Simulation summary

Task: estimate the hybrid DFT (HSE06) result for Cu2P2O7 (space group Fdd2, #43).
Answer: computed smallest valence-to-conduction band separation at the same k-point 4.11 eV

Q: What does r²SCAN+U give for FeSc2AlO6 (space group P-6m2, #187)?
A: The computed smallest valence-to-conduction band separation at the same k-point is 2.17 eV.

Q: What does hybrid DFT (HSE06) give for TiGeSb2S6 (space group P6_322, #182)?
A: The computed smallest valence-to-conduction band separation at the same k-point is 0.69 eV and the computed Eg (with SOC) is 0.55 eV.

Task: estimate the hybrid DFT (HSE06) result for ZrAuTl (space group F-43m, #216).
Answer: computed smallest valence-to-conduction band separation at the same k-point 0.92 eV

Task: estimate the hybrid DFT (HSE06) result for K2TlBi2F10 (space group P4/mbm, #127).
Answer: computed smallest valence-to-conduction band separation at the same k-point 2.39 eV and computed Eg (with SOC) 2.40 eV

Task: estimate the hybrid DFT (HSE06) result for Cr2SiO6 (space group P4_2/mnm, #136).
Answer: computed smallest valence-to-conduction band separation at the same k-point 1.28 eV, D_calc 4.82 g cm⁻³ and ΔE vs. competing phases 137 meV/atom

Q: What does hybrid DFT (HSE06) give for Cs3K2Al3TiF18 (space group Cm, #8)?
A: The computed smallest valence-to-conduction band separation at the same k-point is 6.89 eV.

Q: What does hybrid DFT (HSE06) give for Be4P2Te (space group I-4m2, #119)?
A: The computed smallest valence-to-conduction band separation at the same k-point is 1.69 eV.

Q: What does hybrid DFT (HSE06) give for orthorhombic ErMnO3 (remark: 4f levels left out)?
A: The computed smallest valence-to-conduction band separation at the same k-point is 3.05 eV.
Experiment gives ErMnO3 (hexagonal, P63cm) a band gap of 1.6 eV (approximate value).

Task: estimate the DFT (r2SCAN) result for MnFeHfN3 (space group Pc, #7).
Answer: computed smallest valence-to-conduction band separation at the same k-point 0.97 eV

Task: estimate the hybrid DFT (HSE06) result for La4B6O15 (space group I-43d, #220).
Answer: computed smallest valence-to-conduction band separation at the same k-point 6.22 eV, D_calc 4.64 g cm⁻³ and ΔE vs. competing phases 183 meV/atom

Q: What does hybrid DFT (HSE06) give for SrAg2S2 (space group I4_1/amd, #141)?
A: The computed smallest valence-to-conduction band separation at the same k-point is 3.03 eV.

Q: What does DFT (r2SCAN) give for ScHf3N5 (space group P-1, #2)?
A: The computed smallest valence-to-conduction band separation at the same k-point is 1.54 eV.

Q: What does hybrid DFT (HSE06) give for Li2MgCdHfO5 (space group Cm, #8)?
A: The computed smallest valence-to-conduction band separation at the same k-point is 4.95 eV and the computed Eg (with SOC) is 4.94 eV.

Task: estimate the hybrid DFT (HSE06) result for Sb2Te2S (space group R-3m).
Answer: computed smallest valence-to-conduction band separation at the same k-point 0.45 eV

Q: What does hybrid DFT (HSE06) give for SrCaHf2O6 (space group Pmc21)?
A: The computed smallest valence-to-conduction band separation at the same k-point is 6.01 eV.

Q: What does hybrid DFT (HSE06) give for TlCd5O(OH)6F5 (space group Pm, #6)?
A: The computed smallest valence-to-conduction band separation at the same k-point is 2.42 eV and the computed Eg (with SOC) is 2.43 eV.

Q: What does hybrid DFT (HSE06) give for HgMnS2 (space group I-42d, #122)?
A: The computed smallest valence-to-conduction band separation at the same k-point is 2.05 eV.

Q: What does hybrid DFT (HSE06) give for BaCdPF (space group P4/nmm)?
A: The computed smallest valence-to-conduction band separation at the same k-point is 1.87 eV.

Task: estimate the HSE06+D3 result for Ag2RhSiSe5 (space group C2/m, #12).
Answer: computed smallest valence-to-conduction band separation at the same k-point 1.51 eV and D_calc 6.26 g cm⁻³